Calculated properties

an O vacancy with added N near the interface of amorphous HfO2 on amorphous Al2O3, 0.1 Å into the amorphous Al2O3 from interface 1
functional: DFT-r2SCAN
remark: one site in one model; a metastable level in HSE06; the glass itself may hold the carrier; includes a wider rearrangement of the stack; the same calculation in HSE06 missed its lab check
trap energy E_T − E_V for the +3/+2 transition, with respect to the a-HfO₂ valence band: 0.57 eV

near-interfacial V_O defect with one S atom added, a-HfO₂ on a-SiO₂, 1.2 Å into the a-HfO₂ from interface 1
functional: HISS
remark: one site in one model; a metastable level in HSE06; the defect moves or rebonds away from this site; includes a wider rearrangement of the stack; an unsure charge correction; the same calculation in HSE06 missed its lab check
trap energy E_T − E_V for the +5/+4 transition, with respect to the a-HfO₂ valence band: 1.48 eV
trap energy E_T − E_V for the +2/+1 transition, with respect to the a-HfO₂ valence band: 3.14 eV
trap energy E_T − E_V for the +1/0 transition, with respect to the a-HfO₂ valence band: 1.99 eV